When a germanium-for-carbon substitution in Ta3AlC2 MAX phase (1/16 substitution) is calculated with r2SCAN+SOC (remark: doubtful: it includes the strain energy of another functional's geometry), the ΔE_sub is 5.06 eV.
When a zirconium-for-magnesium substitution in chalcopyrite MgSiP2 [I-42d] (1/10 substitution) is calculated with DFT-HSE06 (remark: doubtful: it includes the strain energy of another functional's geometry), the ΔE_sub is 1.37 eV.
We ran DFT-HSE06 on a platinum-for-palladium substitution in Y3IrPd2Al3 [P31m] (1/6 substitution) (remark: doubtful: it includes the strain energy of another functional's geometry) and found that its ΔE_sub is -0.80 eV.
We ran PET-OMat-S (machine-learned potential) on a magnesium-for-gallium substitution (next to 1 As and 3 P) in In4Ga2P3As3 [Pm] (1/4 substitution) and found that its ΔE_sub is -0.16 eV.
We ran MS-PBEl on a copper-for-palladium substitution (8-fold site) in MgY2Pd3Al4 [P-4m2] (1/12 substitution) (remark: doubtful: it includes the strain energy of another functional's geometry) and found that its ΔE_sub is 1.49 eV.
When a zirconium-for-scandium substitution (site 2 of 4) in Sc6CoAg2 [Amm2] (1/18 substitution) is calculated with DFT-PBEsol, the ΔE_sub is -0.08 eV.
We ran PET-OMat-S (machine-learned potential) on Cd substituting for In in RhPdIn2 [P4/mmm] (1 in 16) and found that its ΔE_sub is 0.12 eV.
We ran DFT-r2SCAN on an yttrium-for-platinum substitution in PtS [P42/mmc] (1/16 substitution) and found that its ΔE_sub is -2.75 eV.